Calculated properties

According to rev-vdW-DF2, the reaction CH3NH* → CH3N* + H* on Ni/Si-terminated NiSi(010) (axes b < a < c) (remark: not checked against measurements) has a ΔE$_{r}$ (each adsorbed species calculated separately) of -0.27 eV.
According to r2SCAN+rVV10//rev-vdW-DF2, the reaction Ru(tmm)(CO)3* → Ru(tmm)(CO)2* + CO* on Al-terminated RuAl(100) (tmm: trimethylenemethane) (remark: this method puts whole depositions too far uphill; a bond is so stretched that an adsorbate may be little more than its pieces) has a ΔE$_{r}$ (each adsorbed species calculated separately) of -1.40 eV.
According to r2SCAN+rVV10//rev-vdW-DF2, the reaction CN* → C* + N* on Rh(211) (remark: not checked against measurements; the slab's lower magnetic state isn't used) has a ΔE$_{r}$ (each adsorbed species calculated separately) of -0.15 eV.
At the rev-vdW-DF2 level, the reaction Ti(N(CH3)2)2(Cp)* → Ti(N(CH3)2)(Cp)* + N(CH3)2* on N/Ti-terminated TiN(100) (remark: this method puts whole depositions too far uphill) shows a ΔE$_{r}$ (each adsorbed species calculated separately) of 0.55 eV.
At the rev-vdW-DF2 level, the reaction MoBr4* + SiH3* → MoBr3* + SiH3Br* on Si-terminated Mo3Si(110) (remark: this method puts whole depositions too far uphill) shows a ΔE$_{r}$ (each adsorbed species calculated separately) of -0.51 eV.
At the rev-vdW-DF2//r2SCAN+rVV10 level, the reaction [C4H9S]* + Ru(tmm)(CO)3 → [C4H9S]Ru(tmm)(CO)2* + CO (Ru(tmm)(CO)3 = tricarbonyl(trimethylenemethane)ruthenium) at a full inhibitor layer of butanethiol (bound by BuSH → C4H9S* + ½ H2; 5.9 per nm²), less one molecule per cell, on bare Mo(110) (1.54 nm² cell) (remark: not checked against measurements) shows a ΔE$_{rxn}$ (separated reactants → adsorbed products) of 0.25 eV.
At the r2SCAN+rVV10//rev-vdW-DF2 level, the surface reaction CH3C(CH)N_ads → CH3C(C)N_ads + H_ads on NiAl(110), Al/Ni termination (remark: not checked against measurements) shows a ΔE$_{r}$ (each adsorbed species calculated separately) of 0.42 eV.
At the rev-vdW-DF2//r2SCAN+rVV10 level, the reaction Hf(NEtMe)4 → Hf(NEtMe)3* + NEtMe* (Hf(NEtMe)4 = tetrakis(ethylmethylamido)hafnium) on Ru(0001), with a quarter layer of O in hcp hollows (2×2) (1.01 nm² cell) (remark: not checked against measurements) shows a reaction energy with the products still adsorbed and the surface annealed, referenced to the separated reactants of -2.59 eV.
According to ωB97M-V//r2SCAN+rVV10, the reaction O-H* + Hf(NEtMe)4 → O-Hf(NEtMe)3* + HNEtMe (Hf(NEtMe)4 = tetrakis(ethylmethylamido)hafnium) at a full inhibitor layer of acetylacetone (enol) (bound by Hacac + OH* → C5H7O2* + H2O; 3.3 per nm²) on a-HfO$_{2}$ slab with 6.7 surface OH per nm² (A = 1.19 nm² per cell) (remark: not checked against measurements; a surface atom is drawn up, over an unknown barrier; one patch of a glass that a learned potential made) has a ΔE$_{rxn}$ (separated reactants → adsorbed products) of 0.16 eV and a reaction energy to the fully separated products, referenced to the separated reactants of 0.61 eV.
At the rev-vdW-DF2//r2SCAN+rVV10 level, the etch step (*N)2(*NH)SiCl + H2O(g) → (*N)2SiCl(OH)···*NH2 (H2O adding across the Si-N back bond (to *NH)) on β-Si$_{3}$N$_{4}$(0001) with a mixed termination of 6.0 NH$_{2}$ nm⁻² and 6.0 NH nm⁻² (simulation cell of 1.50 nm²) (remark: not checked against measurements; other bonds change too; the product isn't quite the equation's) shows an energy of reaction (infinitely separated reactants to product) of -0.99 eV.
According to rev-vdW-DF2, the reaction Pt(MeCp)(CH3)3* → Pt(CH3)3* + (MeCp)* on Si-terminated PtSi(011) (axes b < a < c) (remark: this method puts whole depositions too far uphill) has a ΔE$_{r}$ (each adsorbed species calculated separately) of -1.91 eV.
At the r2SCAN+rVV10 level, the reaction OH* + phenol → OPh* + H2O on a-SiO$_{2}$ slab with 4.1 surface OH per nm² (A = 1.45 nm² per cell) (remark: not checked against measurements; one patch of a glass that a learned potential made; the slab has a lower form) shows a ΔE$_{rxn}$ (separated reactants → adsorbed products) of -0.69 eV, a reaction energy to the fully separated products, referenced to the separated reactants of -0.10 eV and a desorption energy of the gaseous by-product of 0.59 eV.
According to rev-vdW-DF2//r2SCAN+rVV10, the reaction O-H* + MoCl5 → O-MoCl4* + HCl at a full inhibitor layer of ethanethiol (bound by EtSH + OH* → C2H5S* + H2O; 4.5 per nm²) on amorphous Al2O3 with 7.2 OH per nm² (1.11 nm² cell) (remark: not checked against measurements; one patch of a glass that a learned potential made; the slab has a lower form) has a ΔE$_{rxn}$ (separated reactants → adsorbed products) of -0.55 eV and a reaction energy to the fully separated products, referenced to the separated reactants of -0.29 eV.
According to r2SCAN+rVV10, the reaction [C6H5S]* + HfCl4 → Cl* + [C6H5S]HfCl3 at a full inhibitor layer of benzenethiol (bound by PhSH → C6H5S* + ½ H2; 5.4 per nm²), less one molecule per cell, on bare Cu(111) surface (A = 1.48 nm² per cell) (remark: not checked against measurements) has a reaction energy to the fully separated products, referenced to the separated reactants of 0.93 eV.
At the optB88-vdW//rev-vdW-DF2 level, the reaction Mo((CH3)3CN)2(N(CH3)2)2* → Mo(CH3C(CH2)(CH3)N)((CH3)3CN)(N(CH3)2)2* + H* on Si-terminated tetragonal MoSi2(112) (remark: this method puts whole depositions too far uphill) shows a ΔE$_{r}$ (each adsorbed species calculated separately) of -0.42 eV.
At the RPBE//rev-vdW-DF2 level, the reaction Ta(NH3)F5* → Ta(NH2)(HF)F4* on N-terminated ε-TaN(10-11) (remark: this method puts whole depositions too far uphill) shows a ΔE$_{r}$ (each adsorbed species calculated separately) of 1.15 eV.
According to rev-vdW-DF2//r2SCAN+rVV10, the reaction H* + H* → H2(g) (recombinative desorption) at neighbouring atoms of two dimers in one row (Ge-H and Ge-H) on Ge(001)-2×1:H with one C substituent at the partner site of the first atom's dimer (A = 2.56 nm² per surface cell) (remark: not checked against measurements) has a reaction energy to the separated products of 1.14 eV, a ΔE$_{rxn}$ (adsorbed products, before desorption) of 1.08 eV and a desorption energy of the gaseous product of 0.06 eV.
According to r2SCAN+rVV10//rev-vdW-DF2, WCl$_{5}$(a) → WCl$_{4}$(a) + Cl(a) on the W(110) facet (remark: this method puts whole depositions too far uphill) has a ΔE$_{r}$ (each adsorbed species calculated separately) of -0.96 eV.
At the optB88-vdW//rev-vdW-DF2 level, the reaction SiH$_{4}$* + Br* → SiH$_{3}$* + HBr* on Si-terminated TaSi$_{2}$(10-12) (remark: not checked against measurements) shows a ΔE$_{r}$ (each adsorbed species calculated separately) of 1.00 eV.
At the ωB97M-V//r2SCAN+rVV10 with a CCSD(T) cluster correction level, the etch step (*Si)SiCl3 → *SiCl + SiCl2(g) (SiCl2 leaving; once the site has reacted with 2 HCl) on dimer-reconstructed Si(100)-(2×1) surface with each dimer atom capped by one H (surface area of 1.18 nm² per cell) (remark: not checked against measurements) shows a surface reaction energy before product desorption of 1.52 eV.
According to r2SCAN+rVV10, the reaction NH3(g) → NH2* + H* (dissociative adsorption; NH2 goes to the Ga atom and H to the N atom) at two bonded surface atoms (bare Ga and bare N) on clean (10-10)-oriented GaN surface (A = 1.32 nm² per surface cell) (remark: not checked against measurements; a state may be no true minimum) has an E$_{rxn}$ (product vs. separated reactants) of -1.98 eV.
According to RPBE//rev-vdW-DF2, the TiSi$_{2}$(131) surface step Si$_{2}$H$_{6}$(ad) → SiH$_{3}$SiH$_{2}$(ad) + H(ad) (Strukturbericht C54, Si/Ti-terminated, cell edges a < b < c) (remark: not checked against measurements; an adsorbate has partly split) has a ΔE$_{r}$ (each adsorbed species calculated separately) of -0.49 eV.
According to PBE0-D3(BJ) on r2SCAN+rVV10 geometries, the reaction Si-N + H2S → Si-SH + H-N of one molecule with one Si-N bond in hydrogenated a-SiCN containing 39 atom % H (Si$_{36}$N$_{22}$C$_{28}$H$_{54}$ supercell) (at a representative 1.81 Å Si–N bond, attacked Si coordinated by 1 H, 1 N and 2 C, leaving N by 3 Si at 109° and 123° to the bond) (remark: the same calculation in r2SCAN+rVV10 missed its lab check on reaction energies; the glass is a bond-switching model; includes a lasting rearrangement of the glass) has a reaction energy ΔE referenced to the isolated molecule and the bare glass, negative if favorable of 0.01 eV.
According to rev-vdW-DF2//r2SCAN+rVV10, the reaction [C4H9S]* + Ru(tmm)(CO)3 → [C4H9S]Ru(tmm)(CO)2* + CO (Ru(tmm)(CO)3 = tricarbonyl(trimethylenemethane)ruthenium) at a full inhibitor layer of butanethiol (bound by BuSH + OH* → C4H9S* + H2O; 3.1 per nm²) on amorphous Ta2O5 with 4.7 OH per nm² (1.27 nm² cell) (remark: not checked against measurements; one patch of a glass that a learned potential made; the slab has a lower form) has a ΔE$_{rxn}$ (separated reactants → adsorbed products) of 1.10 eV and a reaction energy to the fully separated products, referenced to the separated reactants of 1.15 eV.
At the rev-vdW-DF2 level, the reaction NH$_{3}$* + Br* → NH$_{2}$* + HBr* on Al-terminated Al$_{3}$Ti(110) (remark: not checked against measurements) shows a ΔE$_{r}$ (each adsorbed species calculated separately) of 1.02 eV.
According to rev-vdW-DF2, Al(CH2CHCH2)Cl2(ads) → AlCl2(ads) + CH2CHCH2(ads) on mixed-terminated (Al/Co) CoAl(110) (remark: this method puts whole depositions too far uphill) has a ΔE$_{r}$ (each adsorbed species calculated separately) of -0.11 eV.
According to rev-vdW-DF2, *CH$_{3}$C(O)CHC(CH$_{2}$)O → *CH$_{3}$CCHC(CH$_{2}$)O + *O on the Co/Si-terminated CoSi(100) facet (remark: not checked against measurements) has a ΔE$_{r}$ (each adsorbed species calculated separately) of 0.04 eV.
According to optB88-vdW//rev-vdW-DF2, the dissociation step N$_{2}$(a) → 2 N(a) over Ir(111) with an adlayer of 7.8 NH per nm² (in-plane cell area 1.03 nm²) (remark: not checked against measurements; the layer rearranges into a higher form than its reference, and a lower one may exist) has a ΔE$_{r}$ (each adsorbed species calculated separately) of 1.78 eV.
At the r2SCAN+rVV10 level, the reaction H* + H* → H2(g) (recombinative desorption) at the two atoms of one dimer (Si-H and Si-H) on H-covered Si(001)-2×1, with one Sn atom in the nearest like top site that isn't bonded to the site (2.36 nm² cell) (remark: not checked against measurements) shows a reaction energy to the separated products of 2.21 eV, a ΔE$_{rxn}$ (adsorbed products, before desorption) of 2.16 eV and a desorption energy of the gaseous product of 0.05 eV.
According to HSE06-D3(BJ)//r2SCAN+rVV10, the etch step (*NH)(*O)SiF2 + HF(g) + H2O(g) → (*O)SiF3···*NH2 + H2O(g) (HF adding across the Si-N back bond, with H2O as the proton's relay; once the site has reacted with 1 HF) on non-crystalline Si$_{2}$N$_{2}$O with functional groups at areal densities of 1.7 nm⁻² (NH$_{2}$), 3.4 nm⁻² (OH) and 3.4 nm⁻² (NH) (reactant geometry at the Si center: r(Si-F) = 1.58, 1.60 Å, r(Si-O) = 1.62 Å, r(Si-N) = 1.68 Å, in-plane cell area 1.18 nm²) (remark: not checked against measurements; its edge-sharing tetrahedra may be unusually reactive; one patch of a glass that a learned potential made; one site of one small amorphous model; other bonds change too; the surface is metastable, as it has a lower form) has an E$_{rxn}$ (non-interacting products minus non-interacting reactants) of -0.71 eV, a final-state energy relative to the separated reactants (products still adsorbed) of -1.28 eV and a desorption energy of the gas-phase product of 0.57 eV.
According to optB88-vdW//rev-vdW-DF2, the surface reaction Mo(HF)NF$_{3}$(ads) → MoNF$_{3}$(ads) + HF(ads) on Mo/N-terminated β-Mo$_{2}$N(001) (remark: this method puts whole depositions too far uphill) has a ΔE$_{r}$ (each adsorbed species calculated separately) of -0.06 eV.
According to RPBE//rev-vdW-DF2, the reaction CH3CCH* → CH3CC* + H* on Al/Rh-terminated RhAl(110) (remark: not checked against measurements) has a ΔE$_{r}$ (each adsorbed species calculated separately) of 0.51 eV.